Calculated properties

[r2SCAN meta-GGA] SrCo2BeSi (space group P4/nmm): volumetric mass density = 5.00 g cm⁻³, cohesion energy = 3.98 eV atom⁻¹, density of states at the Fermi level = 0.375 per eV per atom
[r²SCAN+rVV10] VOF2 (space group P4mm): volumetric mass density = 3.19 g cm⁻³, E_compound − E_competing phases = 42 meV/atom, cohesion energy = 5.38 eV atom⁻¹; vs observed: VOF2 (phase not stated): density 3.396 g/cm³ (293 K, pycnometry)
[r2SCAN meta-GGA] Ba2NbMoO6 (space group Fm-3m): volumetric mass density = 6.76 g cm⁻³
[r2SCAN meta-GGA] Mn2Ni2SiSb (space group I-42d, No. 122): volumetric mass density = 6.82 g cm⁻³, E_compound − E_competing phases = 134 meV/atom, cohesion energy = 4.15 eV atom⁻¹, density of states at the Fermi level = 0.38 per eV per atom